Calculated properties

Formula, System, Functional, Remark, Work function after adsorption [eV]
bare RuAl(110) surface, "reacted AsH3 (split into AsH (on Al and Ru) and 2 × H (on Ru)), adsorbate coverage of 1.00 per nm²", r2SCAN on r2SCAN+rVV10 geometries, other products may be lower, 4.79
Mo(110) surface with a 1/2 ML (2×1) oxygen overlayer in threefold sites, "intact adsorbed MeOH, adsorbate coverage of 0.89 per nm²", r2SCAN on r2SCAN+rVV10 geometries, -, 4.21
0.25 ML O(fcc)/Ir(111)-(2×2), "intact adsorbed aniline, adsorbate coverage of 0.98 per nm²", r2SCAN on r2SCAN+rVV10 geometries, a bond of the surface opens, 4.12
clean C54-TiSi2(001), "intact adsorbed SiHMe3, adsorbate coverage of 0.64 per nm²", r2SCAN on r2SCAN+rVV10 geometries, "the thin slab distorts; the surface is metastable, as it has a lower form; at best metastable, as a reacted form is lower", 3.34
bare Cu(111) surface, "reacted SO2Cl2 (split into O2S (on Cu) and 2 × Cl (on Cu)), adsorbate coverage of 1.14 per nm²", r2SCAN on r2SCAN+rVV10 geometries, other products may be lower, 4.80
bare TiN(100) surface, "intact adsorbed SiF4, adsorbate coverage of 0.86 per nm²", r2SCAN on r2SCAN+rVV10 geometries, -, 3.31
"Ru(0001), with a quarter layer of O in hcp hollows (2×2)", "intact adsorbed NEt3, coverage 0.99 per nm²", r2SCAN on r2SCAN+rVV10 geometries, -, 4.20
adsorbate-free (111) surface of CoSi2 with Si/Co/Si as its top three atomic layers, "intact adsorbed trisilylamine, adsorbate coverage of 0.91 per nm²", r2SCAN on r2SCAN+rVV10 geometries, "at best metastable, as a reacted form is lower", 4.28